formula  case  functional  remark  result
free-standing HfO2 slab (parent phase: polar orthorhombic Pca21, orientation: (001), cation layers: 6)  polar axis c, 1×2 cell, with 2 × (OH⁻ added on the positive face and H⁺ added on the negative face), doped with 1 Si for Hf per 52 Å² cell, dopants in the middle layers  PBEsol on r2SCAN+rVV10 geometries  not checked against measurements  energy of solution of silicon from α-cristobalite, releasing monoclinic HfO2 1.321 eV per Si
a free-standing (101) film of 6 cation layers cut from tetragonal (P42/nmc) ZrO2  indexed on a 3.6 × 3.6 × 5.2 Å cell, bare, doped with 1 Si for Zr per 45 Å² cell, dopants in the middle layers  r2SCAN+rVV10  not checked against measurements  energy of solution of silicon from α-cristobalite, releasing monoclinic ZrO2 0.875 eV per Si; magnitude of the change in the vacuum-level step ΔE_vac due to doping 0.09 eV
free-standing Hf0.5Zr0.5O2 slab (parent phase: polar orthorhombic Pca21, orientation: (001), cation layers: 6)  polar axis c, Hf and Zr in alternate planes, 1×2 cell, with 2 × (OH⁻ added on the positive face and H⁺ added on the negative face), doped with 1 Si for Hf per 53 Å² cell, dopants in the middle layers  r2SCAN on r2SCAN+rVV10 geometries  not checked against measurements; the doped film is only metastable  energy of solution of silicon from α-cristobalite, releasing monoclinic HfO2 1.328 eV per Si